Calculated properties

the Fe-Co-Ni compound Fe2Co3Ni3 (Fmmm) was studied in PBE, where its mean density of states in a window of roughly ±0.2 eV centred on EF equals 0.811 states/eV per atom, its spin polarization ratio near the Fermi energy equals -63.47 % and its highest spin magnetic moment among all atomic sites equals 2.722 μB.

the zirconium tantalum carbide ZrTaC2 (P4/mmm) was studied in LDA, where its mean density of states in a window of roughly ±0.2 eV centred on EF equals 0.290 states/eV per atom and its average Fermi velocity equals 7.429 10⁵ m/s.

the Ag-Cd-Pb compound Ag5CdPb2 (Pmm2) was studied in PBE, where its mean density of states in a window of roughly ±0.2 eV centred on EF equals 0.275 states/eV per atom.

the chromium aluminum tin carbide Cr4AlSnC2 (P-6m2) was studied in LAK, where its mean density of states in a window of roughly ±0.2 eV centred on EF equals 0.439 states/eV per atom, its spin polarization ratio near the Fermi energy equals -5.76 % and its highest spin magnetic moment among all atomic sites equals 2.276 μB.